Calculated properties

PBEsol gives La2Ir3NiP4 (P-4m2, no. 115) a density of electronic states g(E) within roughly 0.2 eV on either side of the Fermi level of 0.567 states/eV per atom.

r2SCAN predicts that SrMoCO2 (P4/mmm, no. 123) has a ΔE_f of -1.5 eV atom⁻¹.

r2SCAN+rVV10 gives PbH3BrClF (Pnma) a reciprocal of the direction-averaged inverse hole effective mass of 2.514 mₑ.

LDA predicts that TiSiC2 (P63mc, no. 186) has a cell volume per atom of 11 Å³/atom.

PBEsol gives AlGaTeSSe (Pc, no. 7) (applied [100]–[010] shear of +3.38%) a theoretical E_g (direct) of 1.813 eV.

HSE06+D3 gives hcp argon (P63/mmc, no. 194) a theoretical band gap E_g of 10.2 eV. In experiments on Ar (solid), the band gap is 14.2 eV (direct).

r2SCAN predicts that Np2Pt2Sn (P4/mbm, no. 127) has a magnetic moment per atom of 1.5 μ_B/atom.

r2SCAN-L predicts that HgClI (P21/m, no. 11) (using the CdClI cell parameters) has a theoretical band gap E_g of 1.6 eV.